First-principles data

Formula; Case; Method; Remark; Quadrupole coupling C_Q of ¹⁷O [MHz]
amorphous InGaZnO4 of low density (5.53 g/cm³); O atom (bonded to 2 Ga and 1 Zn at 1.83 to 2.00 Å), defect-free, quenched sample 8; LAK on r²SCAN geometries; "such values missed their lab check; a learned potential made the glass"; 4.89